{"formula": "gaseous GaCl3(NMe3)", "case": "name: trichloro(trimethylamine)gallium", "xc": "G0W0@ωB97X-D3(BJ)//ωB97X-D3(BJ)", "negative of the energy of occupied level 1 relative to vacuum, counted from the highest, degenerate levels grouped [eV]": 11.0}
{"formula": "fluorinated monoclinic HfO2(-111), with 18.3 F per nm², then modified (O replaced by 2 F: 2.3 per nm²)", "case": "recoil ejection of HfF2 from the surface, 10.04 eV kick of the HfF2 group as a whole away from the surface along its normal, attached through 5 Hf-F bonds, Hf 1.52 Å below the topmost atom, 1.31 nm² cell at 0 K, one trajectory, fragment = kicked atoms with any co-departing ligands, minus dropped ones", "xc": "r²SCAN molecular dynamics", "remark": "may be off, as the trajectory didn't conserve energy well", "fragment magnetic moment from atomic-sphere integration, t = 231.67 fs [μ_B]": 0.00, "fragment magnetic moment from atomic-sphere integration, t = 292.24 fs [μ_B]": 0.00, "fragment magnetic moment from atomic-sphere integration, t = 370.09 fs [μ_B]": 0.00}
{"formula": "polar orthorhombic (Pca21) HfO2 with Y on 6.25% of the cation sites and compensating vacancies on 1.56% of the O sites, with the dopants filling adjacent cation planes in turn, normal to the polar phase's c axis", "case": "stress-free, Hf30Y2O63 cell, uniform polarization reversal with the polar and spacer layers swapping roles", "xc": "r²SCAN+rVV10", "remark": "this method missed its lab check; another path to the same state is lower; real films switch at far lower fields", "theoretical intrinsic coercivity from the steepest slope of the polarization-reversal path, forward [MV/cm]": 16.9, "intrinsic switching field from the maximum slope of the energy path, backward [MV/cm]": 16.1}
{"formula": "Si(100)(2×1) with 0.5 ML NH2 and 0.5 ML H paired on each dimer, with NH2 confined to one side of the row", "case": "F atom (in C4F6; bonded to C; one of 6 alike) of reacted hexafluorobutadiene (turned into C4H4F6N2 (with H4N2 from the slab, on Si)), θ = 0.85 nm⁻²", "xc": "HSE06 ΔSCF on r²SCAN+rVV10 geometries", "remark": "not checked against measurements; other products may be lower", "core-level F 1s binding-energy shift relative to F bonded to C in gaseous C4F6, a mean over 6 such atoms [eV]": -3.48}
{"formula": "HfO2 in the tetragonal P42/nmc structure with La replacing 6.25% of the cations, charge-balanced by vacancies on 1.56% of the O sites", "case": "coherent with the (111) plane of the polar phase at 0% biaxial strain, in its own most stable orientation, one SQS supercell (Hf30La2O63)", "xc": "PBEsol", "remark": "the same calculation in r2SCAN+rVV10 missed its lab check; the tetragonal cell is distorted, and is tetragonal only on average", "total energy relative to the ferroelectric orthorhombic (Pca2_1) film [meV per formula unit]": 25.4}
{"formula": "cubic Sc2O3", "sg": "Ia-3", "case": "Na on Sc's site, on the 8a site with 6 O neighbours at a mean 2.12 Å", "xc": "DD-RSH-CAM", "remark": "the carriers may be the host's own; a charge may not be stable; the host's gap may be too wide", "(2+/0) defect level above the top of the valence band [eV]": 1.63, "(2+/0) defect level below the bottom of the conduction band [eV]": 5.65}
{"formula": "amorphous In-Ga-Zn oxide (In:Ga:Zn = 1:1:4)", "case": "Zn atom (bonded to 4 O; 3.02 Å from the defect) at an O vacancy (charge 0; the missing O was bonded to 4 Zn; nearest metals Zn at 1.6 Å, Zn at 1.9 Å, Zn at 1.9 Å, Zn at 3.0 Å and In at 3.6 Å)", "xc": "r2SCAN", "remark": "such values missed their lab check; a learned potential made the glass", "⁶⁷Zn quadrupolar coupling constant C_Q [MHz]": 30.3, "asymmetry parameter η of the electric field gradient tensor": 0.43}
{"formula": "α-cristobalite SiO2(101) with 4.9 F per nm²", "case": "C atom (bonded to 3 H and Si; one of 2 alike) of intact adsorbed SiMe2(NMe2)2, coverage 0.61 per nm²", "xc": "PBEsol ΔSCF on r²SCAN+rVV10 geometries", "remark": "its lab check passed, but had no case like this", "BE(C 1s) relative to E_vac of the surface prior to adsorption (single-line experimental calibration) [eV]": 290.57}
{"formula": "nitrogen on the oxygen site near the interface of a-Al2O3 on a-InGaZn4O7", "case": "6.4 Å from interface 1 on the amorphous InGaZn4O7 side", "xc": "HSE06", "remark": "one site in one model; shallow levels aren't counted; a nearby site is lower; a lower state of another sort isn't counted; includes a wider rearrangement of the stack; a more oxidized form may be more stable", "stable charge state at the VBM of amorphous InGaZn4O7 [e]": 5}
{"formula": "CHC* dissociation to C2* + H* at the (100) surface of iridium", "xc": "harmonic transition-state theory on optB88-vdW//rev-vdW-DF2", "remark": "the same calculation in rev-vdW-DF2 missed its lab check on barriers", "log10(k_1/s⁻¹), forward step, T = 200 °C": -0.1, "log10(k_1/s⁻¹), forward step, T = 300 °C": 2.2, "log10(k_1/s⁻¹), forward step, T = 400 °C": 3.9, "log10 of the reverse rate constant in s⁻¹ at 300 °C, per site at unit coverages": 7.6}
{"formula": "the reaction SiH3Cl* → SiH3* + Cl* on Si-terminated IrSi(011) (axes b < a < c) precovered with 7.6 Si per nm²", "case": "1.57 nm² cell", "xc": "rev-vdW-DF2", "stretched Si-Cl bond length in the TS geometry (bond breaking) [Å]": 2.29, "magnitude of the imaginary frequency at the transition state in the rigid-slab approximation [cm-1]": 215, "total net Bader charge of the adsorbed species in the TS geometry [e]": -0.20, "ZPE difference between transition state and initial state [eV]": -0.03}
{"formula": "SnF4(001)", "case": "reaction SnI3* + F* + SiI4(g) → SnI4* + SiFI3(g) at a top Sn atom (originally bonded to 6 F), A = 1.65 nm² per surface cell", "xc": "r²SCAN+rVV10", "remark": "not checked against measurements; a state may be metastable", "ligand uptake energy (negative = exothermic) [eV]": -0.64}
{"formula": "hydroxylated anatase TiO2(001) slab with 4.7 terminally bound OH per nm² of surface", "case": "C atom (bonded to 3 H and S) of intact adsorbed MeSH, θ = 0.78 nm⁻²", "xc": "r²SCAN+rVV10", "remark": "the real surface's full reconstruction is left out", "C-H bond distance [Å]": 1.09, "C-S bond distance [Å]": 1.81, "vertical position with respect to the top non-H surface atom prior to adsorption [Å]": 1.6}
{"formula": "wurtzite gallium(III) nitride", "case": "complex of an arsenic dopant on a nitrogen site and a germanium dopant on a gallium site (AsN–GeGa), charge +1, atom: Ge with 3 N at 1.88 Å and 1 As at 2.24 Å, part of the defect", "xc": "PBEsol ΔSCF on r²SCAN geometries", "remark": "such values missed their lab check", "Ge 2p XPS chemical shift vs. Ge on the Ga site (q = +1) [eV]": -0.35}
{"formula": "amorphous oxide with a metal composition of In:Ga:Zn = 1:4:1", "case": "O atom (bonded to 2 Ga and 1 Zn; 2.61 Å from the defect) at interstitial H (charge -1; as H on metal; nearest metals Ga at 1.6 Å, Zn at 1.8 Å, Ga at 2.8 Å, Ga at 2.9 Å and In at 3.1 Å)", "xc": "r2SCAN", "remark": "not checked against measurements; a learned potential made the glass; usually not the lowest form at this charge; includes a lasting rearrangement of the glass; without the cell's charged background, about 0.2 eV higher per unit of positive charge; with the core hole its sign may differ", "ΔE_B(O 1s, initial state) with respect to the pristine-film O average [eV]": -0.20, "ΔE_B(O 1s, initial state) with respect to the same site in the defect-free cell [eV]": -0.30}
{"formula": "β-Si3N4", "sg": "P63/m", "case": "Si on N's site next to Si on N's site, charge -1, spin 1/2, on the N site with 3 Si at a mean 1.73 Å and the N site with 3 Si at a mean 1.73 Å, about C1 symmetry, nucleus: Si with 4 N at 1.73 to 1.74 Å, 5.29 Å from the atom with the most spin", "xc": "HSE06", "remark": "this charge is never the stable one", "spin density integrated over the atom's Voronoi cell [electrons]": 0.011, "local s-channel spin population (PAW-sphere projection) [electrons]": 0.003, "p contribution to the site's PAW-sphere spin magnetisation [electrons]": 0.004, "integrated d spin density inside the atomic PAW sphere [electrons]": 0.001}